First-principles data

[DD-PBE0 on HSE06 geometries] α-quartz SiO2 (P3221, No. 154), lead incorporated on the silicon sublattice, charge -1, spin 1/2, about C1 symmetry, nucleus: Pb with 4 O at 2.10 to 2.18 Å, part of the defect and with the most spin (remark: the isotropic part lacks core polarization): isotropic ²⁰⁷Pb hyperfine coupling a = 34750 MHz, b for ²⁰⁷Pb (A∥ = a + 2b) = 85.3 MHz
[PBEsol on HSE06 geometries] wurtzite ZnO, lead incorporated on the zinc sublattice, charge +1, spin 1/2, about C3v symmetry, nucleus: Pb with 4 O at 2.17 to 2.19 Å, part of the defect and with the most spin (remark: the isotropic part lacks core polarization): isotropic ²⁰⁷Pb hyperfine coupling a = 20122 MHz, b for ²⁰⁷Pb (A∥ = a + 2b) = 0.96 MHz